First-principles data

Q: What does HSE06 give for interstitial W in α-Al2O3 in R-3c (net spin 1 μB at charge -1 and 0 μB at charge -2) (remark: one charge is never the lowest (negative U))?
A: The trap level Et − Ev (1-/2-) is 6.85 eV and the trap depth Ec − Et (1-/2-) is 1.26 eV.

Q: What does r2SCAN give for Be on Si's site next to interstitial O in 4H-SiC in P63mc (in its lowest form at each charge) (remark: its two charges lie on unlike sites or axes; not checked against measurements)?
A: The trap level Et − Ev (1-/2-) is 1.49 eV, the pressure dependence of the (-1/-2) level above EV, d(ET − EV)/dP is -4 meV/GPa and the pressure derivative of the (-1/-2) level depth below the conduction-band minimum is 6 meV/GPa.

Task: estimate the DD-RSH-CAM result for O-site P (PO) in monoclinic zirconium dioxide in #14 (Wyckoff 4e, neighbour shell 3 × Zr + 1 × O, d_avg = 2.21 Å) (remark: an unsure finite-size correction; this method missed its lab check).
Answer: trap level Et − Ev (7+/5+) 3.15 eV and trap depth Ec − Et (7+/5+) 3.18 eV

Q: What does HSE06 give for the N self-interstitial (N_i) in wurtzite aluminum nitride in #186 (N↑ − N↓ equivalent to 1 μB at q = 0 and 0 μB at q = -1)?
A: The trap level Et − Ev (0/1-) is 2.70 eV and the trap depth Ec − Et (0/1-) is 2.89 eV.